DFT results

second transition state in the aqueous cleavage of the Zr-O bond of Zr(OH)3-OZr(OH)3 (a cluster model of ZrO2) by oxalic acid, 3 further explicit waters, etchant at 1 mol/L, a path on which the metal first binds the new group; at this point: Zr-O forms by B3LYP-D4/C-PCM -> Zr-O distance (bond to the leaving group) 2.135 Å, magnitude of the imaginary frequency 98 cm-1, Zr-O distance (forming bond) 3.159 Å, angle between the forming bond and the bond to the leaving group 64 degrees
fifth transition state in the aqueous cleavage of the Zr-O bond of Zr(OH)3-OZr(OH)3 (a cluster model of ZrO2) by H3PO4, no further explicit waters, etchant at 1 mol/L, a path on which the metal first binds the new group; at this point: Zr-O breaks by B3LYP-D4/C-PCM -> Zr-O distance (bond to the leaving group) 3.132 Å, magnitude of the imaginary frequency 69 cm-1